Calculated properties

## Ba4Mg4AlGa3 (I4mm)
PET-OMAD-S (machine-learned potential) results
shear sound speed (polycrystalline): 1.725 km/s
elastic-constant Debye temperature TD: 184.3 K

## CaY4Pt5, (101)-oriented slab, film thickness ~10 Å, {510}-oriented with respect to the parent cubic axes, Ni in place of the outermost Pt
DFT-r2SCAN results
density of states N(E) averaged over approximately EF ± 0.2 eV: 0.571 states/eV per atom

## Mg3Rh3In (#166)
MACE-MPA-0 (machine-learned potential) results
heat of formation: -0.5 eV atom⁻¹

## Pt4NiCu5 (#12), (110) surface plane, 10.9 Å thick film
DFT-HSE06 results
remark: doubtful: it includes the strain energy of another functional's geometry
γ_surf: 1.9 J/m²

## V2RhPt3 (#25), (110) surface plane, 6.6 Å thick film
DFT-r2SCAN results
γ_surf: 2.2 J/m²

## CaSn2S3 (I4/mmm), (110) surface, 11.4 Å film
r²SCAN+SOC results
VBM depth below vacuum: 4.5 eV

## Ba3VO6 (#36)
r²SCAN+D3(BJ) results
heat of formation: -2.8 eV atom⁻¹

## Cs2AsBr5 (I4mm), neutral Cs vacancy, 32-atom cell, from the pure elements
DFT-PBEsol results
formation enthalpy: 4.5 eV

## Ag3Te (P63/mmc), (0001) surface, 7.1 Å film
DFT (LDA) results
density of states N(E) averaged over approximately EF ± 0.2 eV: 0.337 states/eV per atom

## ZrTiAs2 (P-3m1), (11-20) surface, 7.4 Å film
DFT (LDA) results
density of states N(E) averaged over approximately EF ± 0.2 eV: 0.747 states/eV per atom

## AlSiO3, (10-10)-oriented slab, ~8 Å thick, indexed on the ordered crystal's axes
optB88-vdW results
computed bandgap energy: 3.7 eV

## Co5Ni2 (C2/m), (001) surface, 16.2 Å film
DFT-r2SCAN results
γ_surf: 2.7 J/m²